Task: estimate the r²SCAN+rVV10 result for BiPdTe (P3m1).
Answer: highest plasma frequency of any direction 6.24 eV